* amorphous HfF4, reaction Hf(hfac)3* + F* → Hf vacancy + HfF(hfac)3(g) at a top Hf atom (originally bonded to 6 F), 1.39 nm² cell: r²SCAN+rVV10 (remark: not checked against measurements; a state may be metastable; crowded by its periodic images; includes a rearrangement of the surface; one site of one small amorphous model) energy to desorb the etch product 2.62 eV